formula, functional, remark, thermochemical threshold energy at 0 K [eV]
NH2⁻ formation from Bi(NH2)2 by gas-phase DEA with loss of neutral Bi(NH2), r2SCAN-D4//ωB97X-D3(BJ), not checked against measurements, 1.33